Simulation summary

gas-phase dissociation Zr(OEt)2⁻ → Zr(OEt)⁻ + OEt | ωB97M-V//ωB97X-D3(BJ) (remark: not checked against measurements; a structure keeps a stray imaginary mode) | fragmentation energy at 0 K 5.12 eV
gas-phase dissociation AlBr3(NHMe2)⁺ → AlBr2(NHMe2) + Br⁺ | ωB97M-V//ωB97X-D3(BJ) (remark: not checked against measurements) | fragmentation energy at 0 K 7.04 eV
gas-phase dissociation ZnEt(NHMe)⁻ → Zn(NHMe) + C2H5⁻ | ωB97M-V//ωB97X-D3(BJ) (remark: not checked against measurements; the ion is at best metastable) | fragmentation energy at 0 K 2.83 eV
the gas-phase dissociation MoO(acac)⁺ → MoO + acac⁺ (rearranged), acac: acetylacetonato | ωB97M-V//ωB97X-D3(BJ) (remark: not checked against measurements) | fragmentation energy at 0 K 6.92 eV
the gas-phase dissociation IrHCl3⁻ → IrCl3 + H⁻ | ωB97M-V//ωB97X-D3(BJ) (remark: not checked against measurements) | fragmentation energy at 0 K 5.43 eV
gas-phase elimination of an atomic chlorine anion from SiOCl(OH)⁻ to leave SiO(OH) | ωB97M-V//ωB97X-D3(BJ) (remark: not checked against measurements) | fragmentation energy at 0 K 2.09 eV
gas-phase dissociation TiH(NHMe)3⁺ (rearranged) → Ti(NHMe)3 + H⁺ | ωB97M-V//ωB97X-D3(BJ) (remark: not checked against measurements) | fragmentation energy at 0 K 9.93 eV
gas-phase dissociation Si(iPr)F2⁻ → SiF2 + iPr⁻ | ωB97M-V//ωB97X-D3(BJ) (remark: not checked against measurements) | fragmentation energy at 0 K 3.38 eV
gas-phase dissociation Ga(NMe2)3⁺ → Ga(NMe2)2 + NMe2⁺ | ωB97M-V//ωB97X-D3(BJ) (remark: not checked against measurements; a ground state's spin is unsure; the ion is taken intact, though it has a lower isomer) | fragmentation energy at 0 K 4.66 eV
gas-phase dissociation Fe(allyl)⁺ → Fe + allyl⁺ | ωB97M-V//ωB97X-D3(BJ) (remark: not checked against measurements; a ground state's spin is unsure; spin-contaminated) | fragmentation energy at 0 K 2.73 eV
FeH(CO)3⁺ → Fe(CO)3⁺ + H (gas phase) | ωB97M-V//ωB97X-D3(BJ) (remark: not checked against measurements; far from the other functionals) | fragmentation energy at 0 K 1.83 eV
HfO2⁺ → HfO⁺ + O (gas phase) | ωB97M-V//ωB97X-D3(BJ) (remark: not checked against measurements) | fragmentation energy at 0 K 4.26 eV
gas-phase dissociation SiH2(NHMe2)⁻ (in loosely held pieces) → SiH(NHMe2) + H⁻ | ωB97M-V//ωB97X-D3(BJ) (remark: not checked against measurements; the ion is at best metastable; a dipole-bound anion wouldn't show in this basis) | fragmentation energy at 0 K 2.54 eV
unimolecular decomposition of isolated Co(SiH3)⁺ to SiH3 and Co⁺ | ωB97M-V//ωB97X-D3(BJ) (remark: not checked against measurements) | fragmentation energy at 0 K 2.22 eV
gas-phase dissociation Zr(OMe)4(OH2)⁺ → Zr(OMe)4 + H2O⁺ | ωB97M-V//ωB97X-D3(BJ) (remark: not checked against measurements) | fragmentation energy at 0 K 4.58 eV
the gas-phase dissociation ReO3(NH2)⁺ → ReO2(NH2) + O⁺ | ωB97M-V//ωB97X-D3(BJ) (remark: not checked against measurements) | fragmentation energy at 0 K 8.49 eV
the gas-phase dissociation ZrCp2Me⁻ → ZrCp2 + CH3⁻ | ωB97M-V//ωB97X-D3(BJ) (remark: not checked against measurements; a ground state's spin is unsure) | fragmentation energy at 0 K 3.08 eV
gas-phase fragmentation of precursor ion Fe(CO)2(NO)⁺ to product ion Fe(CO)2⁺ and neutral NO | ωB97M-V//ωB97X-D3(BJ) (remark: not checked against measurements; spin-contaminated) | fragmentation energy at 0 K 1.13 eV
gas-phase dissociation ZnCl2(NMe3)⁺ (in loosely held pieces) → ZnCl2 + NMe3⁺ | ωB97M-V//ωB97X-D3(BJ) (remark: not checked against measurements) | fragmentation energy at 0 K 0.29 eV
breakup of the free negative ion RuO(OH)⁻ into Ru(OH)⁻ and O fragments | ωB97M-V//ωB97X-D3(BJ) (remark: not checked against measurements; a ground state's spin is unsure) | fragmentation energy at 0 K 5.79 eV
the gas-phase dissociation SnH3(NHMe)⁻ → SnH2(NHMe)⁻ + H | ωB97M-V//ωB97X-D3(BJ) (remark: not checked against measurements; the ion is at best metastable) | fragmentation energy at 0 K 0.91 eV
breakup of the free negative ion MoF2Cl2⁻ into MoF2Cl⁻ and Cl fragments | ωB97M-V//ωB97X-D3(BJ) (remark: not checked against measurements) | fragmentation energy at 0 K 4.27 eV
gas-phase dissociation Cu(acac)(PH3)⁺ → Cu(PH3) + acac⁺ (rearranged), acac: acetylacetonato | ωB97M-V//ωB97X-D3(BJ) (remark: not checked against measurements; the double hybrid and the other functionals disagree) | fragmentation energy at 0 K 5.39 eV
MoCl4Br⁺ → MoCl4⁺ + Br (gas phase) | ωB97M-V//ωB97X-D3(BJ) (remark: not checked against measurements) | fragmentation energy at 0 K 0.60 eV